Simulation summary

HSE06 on r2SCAN+rVV10 geometries gives polar orthorhombic (Pca21) ZrO2 with C on 1.56% of the anion sites and compensating vacancies on 1.56% of the O sites (stress-free, Zr32CO62 cell, uniform polarization reversal with the polar and spacer layers swapping roles) (remark: not checked against measurements) a barrier height for polarization switching of 30.3 meV per formula unit. LDA gives the 8-formula-unit perovskite CaTiO3 cell containing 1 Bi and 1 Na in place of Ca atoms (configuration: lowest-energy found, stress: none, space group: Pm, axes: pseudocubic (a ≤ b ≤ c)) (remark: the same calculation in PBEsol on the r2SCAN+rVV10 structure missed its lab check) an aa component of the electronic dielectric tensor of 6.55, a bb component of the electronic dielectric tensor of 6.52 and an optical-frequency dielectric constant for E ∥ c of 6.46. HSE gives the Sr_Hf–Li_i complex in monoclinic HfO2 (net spin moment: 1 μB for charge 0, 0 μB for charge -1, metastable defect configuration for charge -1) (remark: one charge is never the lowest (negative U); the host also self-traps holes; such energies were too low in their lab check) a vertical valence-band-to-defect transition energy, initial charge 0 of 2.64 eV. r²SCAN gives a Ga atom (neighbours O at 1.81, 1.85 and 1.87 Å; nearest metal Zn at 2.67 Å; 1.96 Å from the defect) with the most spin in its sphere at an O vacancy (charge +1; the missing O was bonded to 2 In, 1 Ga and 1 Zn; nearest metals Zn at 1.9 Å, Ga at 2.0 Å, In at 2.5 Å, In at 2.7 Å and Ga at 3.2 Å) in amorphous In-Ga-Zn-O (In:Ga:Zn = 4:1:1) (remark: a learned potential made the glass; the structure isn't a minimum in HSE06; this form is never the stable one in HSE06) a s-like net spin within the atom's PAW radius of 0.061 electrons, a spin-up minus spin-down p occupancy of the atom's PAW sphere of 0.101 electrons and a l = 2 spin population in the atom's PAW augmentation sphere of 0.008 electrons. RPBE//r2SCAN+rVV10 predicts that the ligand transfer F* + BFCl2 → Cl* + BF2Cl, which hands Cl to a top Zn atom (originally bonded to 4 F and 1 O) on fluorine-passivated wurtzite ZnO(10-10) with 11.9 fluorine atoms per nm² (lateral cell area of 1.34 nm²) (remark: r2SCAN+rVV10 missed its lab check on barriers; a barrierless path may exist; the surface is metastable, as it has a lower form) has a ΔE‡ relative to the adsorbed state of -0.09 eV, an energy of the TS referenced to the separated reactants of 0.00 eV, a reverse barrier from the adsorbed products of 0.79 eV and an E_a,overall (largest rise from any state to a later one, incl. desorption) of 0.08 eV. HSE06-D3(BJ)//r2SCAN+rVV10 predicts that the etch step (*O)Si(OH)3 + H2O(g) → *OH + Si(OH)4(g) (H2O breaking the last Si-O back bond; once the site has reacted with 2 H2O) on a-SiO2 with a free-OH surface coverage of 1.4 groups/nm² (initial d(Si-O) = 1.61, 1.63, 1.63, 1.63 Å at the reacting Si, 1.63 Å bond broken, cell area 1.45 nm²) (remark: r2SCAN+rVV10 missed its lab check on barriers; one patch of a glass that a learned potential made; one site of one small amorphous model; the reference surface relaxed to a lower form; the surface is metastable, as it has a lower form) has an intrinsic activation barrier (referenced to the adsorbed reactants) of 1.61 eV, a ΔE‡ measured from the separated reactants of 0.94 eV, a reverse barrier from the adsorbed products of 1.13 eV and an effective activation energy E_a,eff (largest rise from any state to any subsequent state, desorption included) of 1.62 eV. PBEsol on HSE06 geometries gives the Mg_Zr–N_O complex in monoclinic ZrO2 (charge +2, spin 1/2, on the O site with 3 Zr at a mean 2.09 Å, about C1 symmetry, nucleus: O with 1 N at 1.31 Å and 2 Zr at 2.17 to 2.47 Å, 1.31 Å from the atom with the most spin) a Fermi contact hyperfine coupling a_iso of ¹⁷O of -9.17 MHz, a ¹⁷O anisotropic hfi parameter (A∥ − a)/2 of -36.1 MHz, an e²qQ/h for ¹⁷O of -10.7 MHz and a spin-up minus spin-down electron count in the atom's Voronoi cell of 0.216 electrons. HSE06-D3(BJ)//r2SCAN+rVV10 with a ωB97M-V cluster correction predicts that the reaction N-Zr(NEtMe)3* + N2H4 → N-Zr(NEtMe)2(NHNH2)* + HNEtMe (co-reactant's ligand exchange; following N-H* + Zr(NEtMe)4 → N-Zr(NEtMe)3* + HNEtMe; the grafted Zr is bonded to one NH and one NH2 of the surface) on (0001)-oriented beta-Si3N4 with surface concentrations of 6.0 NH2/nm2 and 6.0 NH/nm2 (periodic cell with a 1.50 nm² cross section) (remark: not checked against measurements; includes a rearrangement of the surface) has a reactant adsorption energy (negative if bound) of -0.78 eV. r²SCAN gives InAlP2 (P-4m2) with Cd on 12.5% of the In sites (1.4×10²¹ cm⁻³) (ordered alloy, periodic array of neutral dopants, at the undoped r2SCAN lattice, no spin-orbit coupling) (remark: not checked against measurements) an E_V − E_F of 0.267 eV and an E_C − E_F of 2.146 eV. r2SCAN molecular dynamics predicts that the recoil ejection of MoF from the surface of initially bare Mo(100), then modified (added F: 1.3 per nm²) (kick along the outward normal to the group MoF as a whole with ligands that it shared with its neighbours, which has 9 Mo-Mo and 1 F-Mo bonds to the surface and whose Mo lies 1.69 Å below the highest atom, 0.79 nm² cell at 0 K) (remark: not checked against measurements) has an estimated final outward KE of escaped MoF following a recoil of 7.926 eV of 0.20 eV and an estimated final outward KE of escaped MoF following a recoil of 10.83 eV of 3.19 eV. harmonic transition-state theory on RPBE//rev-vdW-DF2 gives the decomposition of adsorbed SiH4 to adsorbed SiH3 and adsorbed H on silicon-terminated tetragonal WSi2(112) with 7.2 extra silicon atoms preadsorbed per square nanometer (simulation cell of 1.24 nm² in the surface plane) (remark: the reactant is unbound in this method, so this means little) a lg(k_fwd/s⁻¹) at 200 °C of 2.0, a lg(k_fwd/s⁻¹) at 300 °C of 3.6 and a lg(k_fwd/s⁻¹) at 400 °C of 4.6. CCSD(T)//ωB97X-D3(BJ) gives the gas-phase dissociative ionization e⁻ + Sb(OEt)3 → Sb(OEt)2⁺ + OEt + 2 e⁻ (remark: not checked against measurements; a structure keeps a stray imaginary mode) a thermochemical reaction threshold ΔE(0 K) of 10.17 eV. dielectric-dependent range-separated hybrid r2SCAN gives an adatom of Ni on free-standing monolayer arsenene (buckled honeycomb) (remark: depends on the cell's size; such values missed their lab check) an E(0/+) - E_VBM of 0.45 eV, an E_CBM - E(0/+) of 2.63 eV and an absolute (+1/0) transition level (vacuum level = 0) of -5.84 eV. binary-encounter-Bethe (BEB) theory on G0W0 levels//ωB97X-D3(BJ) predicts that gaseous TiFCl2 (name: dichlorofluorotitanium) (remark: not checked against measurements) has an electron collisional ionisation rate coefficient in a Maxwellian plasma with kT_e = 2 eV of 1.7e-16 m³/s, an electron collisional ionisation rate coefficient in a Maxwellian plasma with kT_e = 3 eV of 1.7e-15 m³/s, an electron collisional ionisation rate coefficient in a Maxwellian plasma with kT_e = 5 eV of 1.3e-14 m³/s and an electron collisional ionisation rate coefficient in a Maxwellian plasma with kT_e = 10 eV of 7.3e-14 m³/s. HISS gives a near-interface Si dangling bond with three Si back-bonds at HfO2/Si(001) (0.7 Å into the Si from interface 2, the lower (001) face of Si against HfO2, total charge 0, reaction: Si• + HF → Si-F + H) (remark: one path at one site in one model; the released atom ends up bonded, not free; the reactants have a lower arrangement; a carrier stays in the bands, so the reacting atoms have another charge; not checked against measurements) an energy of reaction (final minus initial state) of -1.03 eV. r2SCAN with HSE06 band edges gives the point defect K_i in YAl3N4 [Cm] (alloy with ordered site occupancies) (remark: a lower state may be missing; a further charge may be stable) a highest stable charge q of 1 e and a lower limit of the stable charge states of 0.00 e. binary-encounter-Bethe (BEB) theory on G0W0 levels//ωB97X-D3(BJ) gives gaseous SiCl3(dmp) (name: trichloro(3-dimethylaminopropyl)silane) (remark: not checked against measurements) a total electron ionization cross section at 70 eV of 30.0 Å², a total electron ionization cross section at 100 eV of 28.9 Å², a total electron ionization cross section at 200 eV of 22.5 Å², a total electron ionization cross section at 500 eV of 13.0 Å² and a total electron ionization cross section at 1000 eV of 7.80 Å². harmonic transition-state theory on r2SCAN+rVV10//rev-vdW-DF2 predicts that the reaction iPr-amd* + HCOOH* → HiPr-amd* + HCOO* on Co(0001) (HiPr-amd: N,N'-diisopropylacetamidine, iPr-amd: N,N'-diisopropylacetamidinate) (remark: the same calculation in rev-vdW-DF2 missed its lab check on barriers) has a base-10 logarithm of the per-site forward rate constant in s⁻¹ at 200 °C and unit coverages of 8.8, a base-10 logarithm of the per-site forward rate constant in s⁻¹ at 300 °C and unit coverages of 9.3, a base-10 logarithm of the per-site forward rate constant in s⁻¹ at 400 °C and unit coverages of 9.7 and a base-10 logarithm of the per-site reverse rate constant in s⁻¹ at 300 °C and unit coverages of 8.7. r²SCAN predicts that an O atom (bonded to 1 Ga and 3 Zn; 3.64 Å from the defect) at interstitial H (charge -1; as a hydroxyl; nearest metals Zn at 2.5 Å, Zn at 2.5 Å, Zn at 2.5 Å, Zn at 2.8 Å and Ga at 3.2 Å) in amorphous In-Ga-Zn oxide (In:Ga:Zn = 1:1:4) (remark: not checked against measurements; a learned potential made the glass; it may ionize in a larger cell; metals trap two of the electrons, and in HSE06 such forms are almost never as stable as charge +1; without the cell's charged background, about 0.2 eV higher per unit of positive charge; with the core hole its sign may differ) has an O 1s binding energy shift without final-state effects, relative to the O average in the defect-free film of 0.54 eV and an initial-state O 1s core-level binding energy shift relative to the same atom in the defect-free structure of 0.12 eV. RPBE on rescaled rev-vdW-DF2 geometries gives H in place of one Mo atom 4.1 Å below the Si-terminated Mo3Si(110) surface (H sits at the side of the vacancy, whose formation is included) (remark: the same calculation in rev-vdW-DF2 missed its lab check on pure metals) a defect formation energy of substitutional H at Mo site, referenced to gaseous ½ H2 and elemental solid Mo of 2.13 eV. r2SCAN with semicore states gives an O atom (bonded to 2 Ga and 1 Zn at 1.84 to 2.07 Å) (the lower in coupling of 2 such) in a-Ga-Zn-O (cation ratio Ga:Zn = 2:1) (defect-free, melt-quenched sample 5) (remark: such values missed their lab check; a learned potential made the glass; the sign means little, as η is near 1) a ¹⁷O quadrupole coupling C_Q (eQV_zz/h) of 4.33 MHz. r²SCAN gives Ni on C's site in HfC [Fm-3m] a QTAIM atomic charge q(Ni) of -1.23 e, a local magnetic moment on Ni of 0 μB, a defect relaxation volume of 8.8 Å^3 and a minimum Ni-Hf distance of 2.46 Å. PBE0-D3(BJ)/SMD//B3LYP-D4 predicts that GeH(OH)2–SiH3 + H2O (aqueous Ge–Si cleavage assisted by NH3, SiGe cluster model) (with 3 extra explicit water molecules and 1 M etchant, via an associative route) (remark: this method missed its lab check) has a reactant-complex free energy at 25 °C, referenced to the free reactants of 8.4 kJ mol⁻¹, a ΔG(INT1, adduct) at 25 °C relative to separated reactants of 47.8 kJ mol⁻¹, a relative free energy of TS2 at 25 °C (Ge-Si cleavage, separated reactants taken as zero) of 114.0 kJ mol⁻¹, a ΔG(separated reactants → Int2) at 25 °C, with the bond cleaved and a new substituent on the central atom of 99.2 kJ mol⁻¹, a Gibbs free energy of TS3 (H transfer) relative to the separated reactants at 25 °C of 105.6 kJ mol⁻¹ and a ΔG of the product complex vs. separated reactants (25 °C) of 2.7 kJ mol⁻¹. HISS predicts that the point defect Mn_Al in rhombohedral LaAlO3 [R-3c] (overall spin moment 4 μB when the defect charge is 0, 5 μB when it is -1) (remark: such values missed their lab check) has a classical (Franck-Condon) emission energy for radiative electron capture at charge 0 of 0.60 eV, a vertical photoionization energy for electron emission from charge state -1 of 3.76 eV, a vertical emission energy for radiative hole capture at charge state -1 of 2.40 eV and a vertical valence-band-to-defect transition energy, initial charge 0 of 5.56 eV. r2SCAN with HSE06 band edges gives the point defect Mn_Al in normal spinel MgAl2O4 (dopant-favourable growth limit, (Δμ_Mn, Δμ_Al) = (-1.78, -4.75) eV with respect to the elements) (remark: not checked against measurements) an E_f(q = +1, E_F = E_VBM) of -3.02 eV, an E_f(q = 0, E_F = E_VBM) of 0.36 eV, an E_f(q = -1, E_F = E_VBM) of 4.83 eV and a formation energy (E_F = E_g/2) of 0.36 eV. PBEsol on rescaled r2SCAN geometries gives H trapped at a vacancy of Si in CoSi2 [Fm-3m] (H coordinated by 1 Si and 2 Co, vacancy formation energy included, H referenced to H2 gas and removed Si to elemental Si) (remark: not checked against measurements) a heat of solution without zero-point correction of 2.44 eV and an impurity solution energy after r2SCAN zero-point correction of 2.48 eV. HSE06 on r2SCAN geometries predicts that an O atom (bonded to 1 In, 1 Ga and 2 Zn; 3.76 Å from the defect) at interstitial H (charge +1; as a hydroxyl; nearest metals In at 2.5 Å, In at 2.6 Å, Ga at 2.6 Å, Zn at 2.7 Å and In at 2.7 Å) in amorphous In-Ga-Zn-O (In:Ga:Zn = 2:1:3) (remark: such values missed their lab check; a learned potential made the glass) has a ¹⁷O quadrupole coupling C_Q (eQV_zz/h) of -2.20 MHz. G0W0@ωB97X-D3(BJ)//ωB97X-D3(BJ) gives gaseous ReO2 (name: rhenium dioxide) (remark: not checked against measurements) an electron binding energy of occupied level 7, numbered downward from the highest with degenerate levels taken together of 14.1 eV, an electron binding energy of occupied level 8, numbered downward from the highest with degenerate levels taken together of 14.4 eV, an electron binding energy of occupied level 9, numbered downward from the highest with degenerate levels taken together of 14.7 eV, an electron binding energy of occupied level 10, numbered downward from the highest with degenerate levels taken together of 14.9 eV, an electron binding energy of occupied level 11, numbered downward from the highest with degenerate levels taken together of 15.4 eV and an electron binding energy of occupied level 12, numbered downward from the highest with degenerate levels taken together of 28.4 eV. optB88-vdW//rev-vdW-DF2 gives the reaction Ru(cyclo[CCHCHCHCH])* → Ru* + cyclo[CCHCHCHCH]* on Ru/Si-terminated CsCl-type RuSi(110) precovered with 14.4 Si per nm² (simulation cell of 0.97 nm² in the surface plane) (remark: the same calculation in rev-vdW-DF2 missed its lab check on clean surfaces' barriers; the surface itself rearranges; the layer rearranges into a higher form than its reference, and a lower one may exist; only an estimate, as no saddle converged) an E_a,rev (from separately adsorbed products) of 1.90 eV. PBEsol on r2SCAN geometries predicts that vacancy-mediated beryllium diffusion in W [Im-3m] (W-site substitutional–vacancy pair, vacancy also on the W site) (remark: the same calculation in r2SCAN missed its lab check on differences between solutes) has a Q with thermal equilibrium vacancies of 5.14 eV and an E_a for diffusion at constant c_v of 1.73 eV. r2SCAN on HSE06 geometries gives the V_O–V_Y complex in cubic Y2O3 [Ia-3] (charge -2, spin 1/2, on the Y site with 6 O at a mean 2.28 Å, about C1 symmetry, nucleus: O with 4 Y at 2.28 to 2.30 Å, 4.58 Å from the atom with the most spin) (remark: in a test radical the isotropic part was over 25% off the all-electron value) a Fermi contact hyperfine coupling a_iso of ¹⁷O of -12.1 MHz and a ¹⁷O anisotropic hfi parameter (A∥ − a)/2 of -2.03 MHz. B2GP-PLYP-D3(BJ)//ωB97X-D3(BJ) predicts that gaseous PCl2(NiPr2) (name: dichloro(diisopropylamino)phosphine) (remark: not checked against measurements) has an IE_v of 8.83 eV, an adiabatic electron affinity E_ea of 0.81 eV and a VDE of the anion of 3.15 eV.